Compound, Space group, System, Theory, Remark, Result
In2GaTe2Se, I4mm, "neutral Se-on-Ga antisite, 30-atom cell, from the pure elements", HSE06, doubtful: it includes the strain energy of another functional's geometry, formation energy 0.92 eV
In₃N₂P, No. 1, "Pᵢ⁰, calculated in a cell of 24 atoms", PBEsol, -, theoretical E_gap (HOMO-LUMO) 0.000 eV
ZrCuSi (001), No. 62, 3.6 Å slab, HSE06, -, average DOS within approximately ±0.2 eV of the Fermi level 0.486 states/eV per atom
CsAuS2, P4/mbm, -, PET-MAD-S 1.6 (machine-learned potential), -, compression modulus 28 GPa
CrIr6Pd, P4/mmm, -, PBEsol+DMFT, -, largest persistent d-electron local moment in the paramagnet 0.556 μ_B; largest equal-time local magnetic moment of any d shell 2.115 μ_B; QP mass enhancement 1.143
PdPtGe, P63mc, -, PET-OMAD-S (machine-learned potential), -, lowest zone-center optical phonon frequency (negative if imaginary) 78.29 cm^-1
TaTi₃Co₁₂, No. 71, -, PET-OMat-S (machine-learned potential), -, S-wave velocity of the polycrystalline material 2.941 km/s; θD from the mean sound velocity 430.2 K
Na₂ScCrO₄, No. 10, -, HSE06, -, a 5.283 Å; unit cell dimension b 3.073 Å; c-axis length 5.661 Å
Sr₂Ag, No. 62, -, HSE06, -, theoretical band gap 0.00 eV
WPd₃Cu₂ (110), No. 123, 7.8 Å slab, r2SCAN+SOC, -, electron work function 4.70 eV
BaAgGaGe₂, No. 119, -, optB86b-vdW, -, theoretical band gap 0.00 eV
BaCuGa₂ (110), No. 63, 7.8 Å slab, PBEsol, -, average DOS within approximately ±0.2 eV of the Fermi level 0.676 states/eV per atom
MnSb₂ (111), No. 205, 7.5 Å slab, PBEsol, -, electron work function 4.59 eV
LaPb, No. 141, -, HSE06, -, theoretical band gap 0.00 eV
HgZn3STe3, Amm2, "(010) surface, 8.5 Å film", SevenNet-0 (machine-learned potential), -, surface formation energy 0.19 J m⁻²
Ag₃Al (100), No. 12, 10.0 Å slab, OFR2, -, electron work function 4.21 eV
Mn₃Co, No. 123, -, PBEsol, doubtful, C12 137.4 GPa; C13 160.9 GPa; C33 285.2 GPa; C44 145.6 GPa; highest spin moment of any atom 2.439 μ_B; ν_VRH 0.275
SnPtGe, F-43m, "(110) surface, 6.6 Å film", r2SCAN+SOC, doubtful, average DOS within approximately ±0.2 eV of the Fermi level 0.441 states/eV per atom
Hg₂Zn₄SeTe₅, No. 156, "V_{Te}⁰ (site 3 of 5), calculated in a cell of 36 atoms", r2SCAN, "doubtful: the cell, or its vacuum, may be too small for this result", average nearest-neighbor outward relaxation at the defect site -0.159 Å; maximum host-atom displacement Δr_max 2.377 Å
In₃P₂As (010), No. 9, 6.3 Å slab, LDA, -, EA 4.69 eV
InTe, Fm-3m, "Pt substituting for In, 1 in 16", r2SCAN, doubtful, substitution energy E_sub 0.55 eV
SrAu2ZnSn, I-4m2, "(100) surface, 8.8 Å film", LDA, -, electron work function 3.70 eV
trirutile-type NiTa₂O₆, -, "Sc_{Ni}, 1 out of 4", PBEsol, -, substitution energy E_sub -6.69 eV
ZrMo₂N₃, No. 193, "W_{Mo}, 1 out of 12", HSE12, doubtful: the cell isn't fully relaxed, average DOS within approximately ±0.4 eV of the Fermi level 0.353 states/eV per atom